Calculated properties

compound; symmetry; case; theory; remark; result
PtBa3N; P2_1/m; -; r2SCAN+rVV10; -; "minimum barium–nitrogen bond distance d_min 2.48 Å; minimum barium–platinum bond distance d_min 3.12 Å"
IrMnO4; P2_1/c; -; r2SCAN+U; -; total spin moment (SOC included) 0.16 μB per formula unit
La4SiO8; Pnma; Al_Si center, in the growth that favours it most; r2SCAN with HSE06 band edges; further charges may be stable; energy of defect formation with the Fermi level at the gap centre -0.55 eV
Ir6Bi4O19; I23; -; r2SCAN meta-GGA; -; "modulus of the iridium nuclear quadrupole coupling e²Qq/h 471 MHz; frequency of the uppermost Ir NQR line 241 MHz"
TaTi3O8; P2; -; r2SCAN meta-GGA; -; total magnetic moment per atom 0.0 Bohr magnetons per atom
AlInAg2O4; P-3m1; -; r2SCAN with spin–orbit coupling; The undoped crystal's own electrons and holes change the coefficient by 10 μV/K or more up to 10¹⁸ per cm³ at 900 K, and the second set's often at heavier doping and lower temperature too. Those values hang on the gap, and on giving electrons and holes the same relaxation time. r2SCAN usually makes a gap too narrow. HSE06 gives these bands a gap of 2.03 eV; Seebeck coefficient S of the undoped material at 600 K -563 uV/K
InCuS2; R3m; -; HSE06 with spin–orbit coupling; -; "Seebeck coefficient S_a of the undoped material at 300 K -24 uV/K; Seebeck coefficient S_a of the undoped material at 600 K -3 uV/K; Seebeck coefficient S_a of the undoped material at 900 K 8 uV/K; intrinsic Seebeck coefficient along the c axis at 300 K -136 uV/K; intrinsic Seebeck coefficient along the c axis at 600 K -147 uV/K; intrinsic Seebeck coefficient along the c axis at 900 K -148 uV/K"
AuCoS2; R-3m; -; r2SCAN meta-GGA; -; "electric field gradient (EFG) V_zz at gold nuclei -45.6 ×10²¹ V/m²; EFG asymmetry (Au) 0.00"